CrPd<sub>5</sub>Te in P4/mmm, neutral Pd<sub>Te</sub> center, supercell size: 28 atoms, reference: pure elements by r2SCAN meta-GGA (remark: not the ground state) -> E<sub>form</sub> 1.60 eV